First-principles data

crystal & symmetry & case & method & result \\
\hline
SrGa2 & P6/mmm & (10-10) surface, ending in half a plane of Sr over Ga & DFT (r2SCAN) & E$_{vac}$ − E$_{F}$ 2.6 eV \\
FeSi-type manganese silicide & - & point defect V$_{\mathrm{Si}}^{0}$, Si-rich limit & DFT (r2SCAN) & formation energy E$_{f}$ 2.1 eV \\
K$_{2}$OHBr (100) surface & P2$_{1}$/m & outermost layer O, subsurface 2 K & DFT (r2SCAN) & surface formation energy 0.2 J/m² \\
CuAl3As2Se2 & P-4m2 & (114) surface, ending in CuAl3As2Se2 over CuAl3As2Se2 & DFT (r2SCAN) & outward displacement of the outermost As atoms relative to the slab centre 0.23 Å; outward displacement of the outermost Cu atoms relative to the slab centre -0.60 Å \\